ScAuAg, (110)-oriented slab, roughly 7 Å in thickness, outermost Ag sites occupied by Cd; PBEsol; work function: 4.30 eV
RhPd$_{4}$Ni$_{4}$ (100) surface [I4/mmm], film thickness 7.9 Å; HSE12 (remark: doubtful: the cells may be in different spin or electronic states, so their differences needn't come from the stated change); work function: 4.44 eV
Zr$_{4}$NiCu (100) surface [I422], film thickness 9.8 Å; HISS; work function: 3.13 eV
V3Mo2Rh [P4/mmm], (110) surface, 8.6 Å film; HSE06; work function: 4.69 eV
Y6SbTe3S2 [C2/m], (010) surface, 18.5 Å film; HSE06; work function: 2.80 eV
RuRhAlSi (110) surface [F$\bar{4}$3m], film thickness 6.2 Å; LDA; work function: 5.09 eV
BaCaZn [C2/m], (010) surface, 6.7 Å film; LDA; work function: 1.26 eV
PtAg3, (010) film, about 8 Å thick ({110} on the underlying cubic axes), with Cu for the outermost Ag; HSE06; work function: 4.63 eV
Ru$_{3}$RhCo$_{3}$ (11$\bar{2}$0) surface [R3m], film thickness 5.2 Å; PBEsol; work function: 4.61 eV
MgRuRhSi (110) surface [F$\bar{4}$3m], film thickness 8.4 Å; r2SCAN; work function: 4.29 eV
Nb$_{5}$IrRh$_{4}$ (101) surface [P4/mmm], film thickness 5.6 Å; HISS; work function: 3.83 eV
VMo$_{2}$CrN$_{4}$ (11$\bar{2}$0) surface [P3m1], film thickness 5.5 Å; PBEsol; work function: 4.15 eV
SrMgZn2 [R-3m], (11-20) surface, 6.9 Å film; TASK; work function: 3.38 eV
Co$_{3}$Zn (11$\bar{2}$0) surface [P$\bar{6}$m2], film thickness 5.0 Å; r2SCAN; work function: 4.44 eV
La$_{2}$RhPtP$_{2}$ (11$\bar{2}$0) surface [P$\bar{6}$m2], film thickness 4.1 Å; r2SCAN; work function: 3.55 eV
corundum-type vanadium sesquioxide (11$\bar{2}$0) surface, film thickness 7.2 Å; r²SCAN+D3(BJ)-ATM (remark: doubtful: the result may owe much to the strain of another method's geometry); work function: 4.18 eV [experiment: V2O3 (R-3c): work function 4.9 eV (average for clean surface)]
YPt$_{3}$As (100) surface [I4mm], film thickness 10.0 Å; r2SCAN; work function: 4.01 eV
rubidium (Rb) [I4/mmm], (001) surface, film thickness 16.0 Å; r2SCAN; work function: 2.06 eV [experiment: Rb (Im-3m): work function 2.2 eV (polycrystal, preferred literature value)]
MgIrZn2 [I-4m2], (100) surface, 3.8 Å film; TM; work function: 3.63 eV
URuGa (10$\bar{1}$0) surface [P$\bar{6}$2m], film thickness 17.4 Å; LDA; work function: 3.70 eV
Sr$_{2}$Pd$_{2}$Bi$_{3}$, (100)-oriented slab, around 11 Å in thickness, indices relative to the ordered structure's axes, outermost Bi exchanged for P; TM (remark: doubtful); work function: 2.93 eV
MnFe2Co [Pmm2], (110) surface, 7.9 Å film; HSE06; work function: 3.89 eV
Ta$_{4}$Nb$_{4}$Mo (100) surface [I4/mmm], film thickness 9.8 Å; r2SCAN; work function: 3.68 eV
Y$_{4}$Ru$_{3}$Ni, (100)-oriented slab, thickness ≈ 7 Å, indexed as {110} in the underlying cubic cell, Co substituted for the outermost Ni; r2SCAN (remark: doubtful); work function: 3.66 eV
Nb$_{2}$RhCo (110) surface [P4/mmm], film thickness 4.0 Å; r²SCAN+rVV10; work function: 4.23 eV
RuIrCo$_{3}$, (010)-oriented slab, around 7 Å in thickness, indices relative to the ordered structure's axes, outermost Co exchanged for Rh; optPBE-vdW; work function: 5.36 eV
PdNi$_{4}$S$_{8}$ (001) surface [F$\bar{4}$3m], film thickness 9.4 Å; WC; work function: 5.33 eV
U$_{2}$SbN$_{2}$ (100) surface [I4/mmm], film thickness 7.6 Å; r2SCAN (remark: doubtful); work function: 3.38 eV
YbPb (110) surface [P4/mmm], film thickness 7.5 Å; r²SCAN+SOC (remark: doubtful); work function: 3.49 eV
PtV$_{2}$S$_{6}$ [C2/m], nanosheet, 1L nanosheet; HSE06+D3(BJ); work function: 5.60 eV
Ca$_{3}$PtAl$_{3}$Sn$_{2}$ (10$\bar{1}$0) surface [P$\bar{6}$2m], film thickness 18.8 Å; r²SCAN+SOC; work function: 3.32 eV
Ti2SiAsTe2 [P-4m2], sheet, 1 layer; rVV10; work function: 4.83 eV